tantalum nitride (TaN) [P-62m], osmium interstitial migration; DFT-r2SCAN; Q_B(Os, TS) from Bader charge analysis -0.41 e; Os magnetic moment at the saddle point 0 μ_B; transition-state relaxation volume 20.8 Å^3; closest Os-N contact in the saddle-point configuration 1.95 Å; closest Os-Ta contact in the saddle-point configuration 2.21 Å
molybdenum phosphide (MoP) [P-6m2], osmium diffusion by exchange with a vacancy, occupying the Mo lattice site, associated with a missing Mo atom; DFT-r2SCAN (remark: a structure wasn't relaxed in its final electronic state); Q_B(Os, TS) from Bader charge analysis -0.03 e; Os magnetic moment at the saddle point 0.02 μ_B; transition-state relaxation volume 1.8 Å^3; closest Os-P contact in the saddle-point configuration 2.44 Å; closest Os-Mo contact in the saddle-point configuration 3.14 Å